First-principles data

formula & space group & method & remark & DOS within ~0.2 eV of EF [states/eV per atom] & maximum local spin moment [μ_B] & largest absolute orbital contribution to an atom's magnetic moment [μ_B] \\
\hline
TaCo & Pm-3m & PBEsol+SOC & not the ground state & 1.039 & 1.380 & 0.111 \\